{"compound": "amorphous SiC:H (46 at.% Si, 46 at.% C and 8 at.% H, 2.660 g/cc)", "method": "r²SCAN+rVV10", "remark": "a learned potential made the glass", "pressure [GPa]": -7.9}